DFT results

rev-vdW-DF2 run on Ir(CH2CHCH2)3 adsorbed on Ir(211) precovered with 7.7 O per nm², 1.82 nm² cell (remark: this method missed its lab check on clean surfaces; it binds differently on the clean surface) finished: coverage-induced change in adsorption energy from the clean surface (positive if weaker) = 3.37 eV
optB88-vdW//rev-vdW-DF2 run on atomic O adsorbed on Rh(111) precovered with 1.9 (MeCp) per nm², 1.57 nm² cell (remark: the same calculation in rev-vdW-DF2 missed its lab check on clean surfaces; the clean surface's cell may differ in width) finished: coverage-induced change in adsorption energy from the clean surface (positive if weaker) = 0.00 eV
rev-vdW-DF2 run on N2 on Ru(0001) with 3.1 Me-amd nm⁻² preadsorbed, 1.59 nm² cell, Me-amd: N,N'-dimethylacetamidinate (remark: this method missed its lab check on clean surfaces; the clean surface's cell may differ in width) finished: coverage-induced change in adsorption energy from the clean surface (positive if weaker) = -0.05 eV
RPBE//rev-vdW-DF2 run on SiH3SiH2 adsorbed on Si-terminated IrSi(011) (axes b < a < c) precovered with 2.5 CH2CHCH2 per nm², surface cell area 1.57 nm² (remark: the same calculation in rev-vdW-DF2 missed its lab check on clean surfaces; an adsorbate has partly split) finished: coverage-induced change in adsorption energy from the clean surface (positive if weaker) = 0.78 eV
RPBE//rev-vdW-DF2 run on SiH3SiH2SiH2/CoSi(100) (Co/Si termination, acac precoverage 2.6 × 10¹⁴ cm⁻²), 1.56 nm² cell, acac: acetylacetonate (remark: the same calculation in rev-vdW-DF2 missed its lab check on clean surfaces; an adsorbate has partly split; an adsorbed state may be short-lived; the clean surface was searched harder than the layer; the clean surface's cell may differ in width) finished: coverage-induced change in adsorption energy from the clean surface (positive if weaker) = 2.35 eV
r2SCAN+rVV10//rev-vdW-DF2 run on AlH(CH3)2 adsorbed on Al-terminated RuAl(100) precovered with 2.5 acac per nm², 1.61 nm² cell, acac: acetylacetonate (remark: the same calculation in rev-vdW-DF2 missed its lab check on clean surfaces; the clean surface's cell may differ in width) finished: coverage-induced change in adsorption energy from the clean surface (positive if weaker) = 0.28 eV
RPBE//rev-vdW-DF2 run on NO* on (CH3)3CN-precovered Mo(110), 2.9 (CH3)3CN nm⁻², surface cell area 1.75 nm² (remark: the same calculation in rev-vdW-DF2 missed its lab check on clean surfaces; the clean surface's cell may differ in width) finished: coverage-induced change in adsorption energy from the clean surface (positive if weaker) = 0.22 eV
rev-vdW-DF2 run on AlCl3 adsorbed on Al-terminated Al3Ta(110) precovered with 15.1 F per nm², surface cell area 1.4 nm² (remark: this method missed its lab check on clean surfaces; the surface itself rearranges; the layer rearranges into a lower form than its reference; it may split as it lands; the search may have missed a lower arrangement of the layer; may include a further rebuilding of the surface; it binds differently on the clean surface) finished: coverage-induced change in adsorption energy from the clean surface (positive if weaker) = 0.88 eV
optB88-vdW//rev-vdW-DF2 run on MoO2Cl2 adsorbed on the I-precovered (5.6 nm⁻²), Si-terminated (112) surface of tetragonal MoSi2, surface cell area 1.24 nm² (remark: the same calculation in rev-vdW-DF2 missed its lab check on clean surfaces; the surface itself rearranges; the layer rearranges into a higher form than its reference, and a lower one may exist; an adsorbed state may be short-lived; the search may have missed a lower arrangement of the layer) finished: coverage-induced change in adsorption energy from the clean surface (positive if weaker) = 1.37 eV
optB88-vdW//rev-vdW-DF2 run on SiHCl3 adsorbed on the CH3-precovered Si-terminated TaSi2(10-12) surface (7.9 CH3/nm²), surface cell area 1.53 nm² (remark: the same calculation in rev-vdW-DF2 missed its lab check on clean surfaces; the surface itself rearranges; an adsorbed state may be short-lived; the layer has a lower arrangement that the search missed) finished: coverage-induced change in adsorption energy from the clean surface (positive if weaker) = 0.02 eV
r2SCAN+rVV10//rev-vdW-DF2 run on Si2Cl6 adsorbate on Ni/Si-terminated NiSi(111) with a preadsorbed Me-amd density of 1.9 nm⁻², 1.54 nm² cell, Me-amd: N,N'-dimethylacetamidinate (remark: the same calculation in rev-vdW-DF2 missed its lab check on clean surfaces; the search may have missed a lower arrangement of the layer; the clean surface's cell may differ in width) finished: coverage-induced change in adsorption energy from the clean surface (positive if weaker) = -0.14 eV
rev-vdW-DF2 run on SiH2CH3 adsorbed on Si-terminated tetragonal WSi2(112) precovered with 4.8 CH3 per nm², 1.24 nm² cell (remark: this method missed its lab check on clean surfaces; the surface itself rearranges; an adsorbed state may be short-lived) finished: coverage-induced change in adsorption energy from the clean surface (positive if weaker) = 0.72 eV